Simulation summary

Within r²SCAN+rVV10, MgCp2 adsorbed on bare β-Ga2O3(010) (coverage 0.73 × 10¹⁴ cm⁻², molecular state) (remark: partly dissociated, with a bond stretched by over 18%; the surface is metastable, as it has a lower form; a bond of the surface opens) is found to have an adsorption-induced vacuum level shift of -0.86 eV.